Q: What does r2SCAN on HSE06 geometries give for a Nb_Hf-Lu_Hf pair in baddeleyite-type HfO₂ (charge +1, spin 1/2, about C1 symmetry, nucleus: O with 2 Hf at 2.14 to 2.16 Å and 1 Lu at 2.33 Å, with the most spin)?
A: The quadrupole coupling eQVzz/h of ¹⁷O is -11.3 MHz and the net spin on the atom (in its Voronoi cell) is 0.646 electrons.